## bare Ru(0001) surface relative to amorphous HfO2 with 6.7 OH nm⁻², initial uptake of HfCl4 after the inhibitor 3-hexyne (100 Pa; a layer with a one-molecule gap in each cell wherever it stays), precursor at 10 Pa
transition-state theory on optB88-vdW//r2SCAN+rVV10 (no better than guessing on published processes) results
remark: r2SCAN+rVV10 missed its lab check on sticking probabilities; first steps on ideal surfaces, not a film's selectivity; one patch of a glass that a learned potential made; the limits are for a further step that takes 1 s or no time; this approach missed its lab check on selectivity; uptake on HfO2 may be too high; uptake on Ru(0001) is rough
minimum log10 ratio of the uptake rate on Ru(0001) to that on HfO2 at 150 °C: -6.6
minimum log10 ratio of the uptake rate on Ru(0001) to that on HfO2 at 250 °C: -8.6
minimum log10 ratio of the uptake rate on Ru(0001) to that on HfO2 at 350 °C: -9.9
upper end of the range of log10(rate on Ru(0001) / rate on HfO2) for uptake at 150 °C: -3.1
upper end of the range of log10(rate on Ru(0001) / rate on HfO2) for uptake at 250 °C: -3.2
upper end of the range of log10(rate on Ru(0001) / rate on HfO2) for uptake at 350 °C: -3.2